Calculated properties

## NaInO2 (R-3m)
MACE-MPA-0 (machine-learned potential) results
ΔE_f: -1.54 eV per atom